Bi3Y5O12 (Im-3m) | r2SCAN | total magnetic moment per atom 0.0 Bohr magnetons per atom
triclinic WO3 (P-1) | r2SCAN | rigidity modulus 43 GPa | Young's modulus 97 GPa
Ti3B4N (R-3m) | r2SCAN | rigidity modulus 214 GPa | Young's modulus 506 GPa
CuAgBaSiTe4 (I-4), temperature: 600, bands: hse06, carriers: holes, doping: 19 | strained cells' stresses (r2SCAN) | longitudinal modulus CL as entered in AMSET 52 GPa
InRhVLi (F-43m) | r2SCAN | calculated density 7.80 g/cm3 | atomization energy per atom 3.83 eV/atom
Nb3BN (R-3), (2-1-13) surface | r2SCAN | work function 4.6 eV
Y4C5 (Pbam), (100) surface | r2SCAN | E_surf 1.4 J m⁻²
Rh2CuKO4 (P-3m1), temperature: 300 | r2SCAN+U | lattice thermal conductivity along the c axis at 300 K (BTE, r2SCAN+U) 13.46 W/mK
Ni3Fe3Mn2 (Pmm2) | r2SCAN | cell volume per atom 12 Å3/atom
InCd2AsS2 (Imm2), (100) surface | r2SCAN | E_surf 0.5 J m⁻²
LiMnIr6 (Pmmm), (101) surface | r2SCAN | E_surf 2.1 J m⁻²
Co5Ta2Ti3Li3Ge5 (R3m), temperature: 600, bands: hse06, doping: 21 | Boltzmann transport at a constant relaxation time (r2SCAN's bands fitted to HSE06's, with spin-orbit coupling) | n-type Seebeck coefficient S (CRTA, n = 10²¹ cm⁻³, T = 600 K) -178 uV/K | conductivity mass for n-type doping of 10²¹ cm⁻³ at 600 K 3.55 m_0 | Nv*K* at 600 K for an electron density of 10²¹ cm⁻³ 1.2 | power factor S²σ at optimal electron doping at 600 K for a relaxation time of 10 fs 25.1 μW/(cm K²) | n-type PF_max (best axis, 600 K, τ = 10 fs) 36.8 μW/(cm K²) | best-to-worst-axis S²σ ratio at 600 K, at the electron concentration that maximises the best-axis S²σ 17.9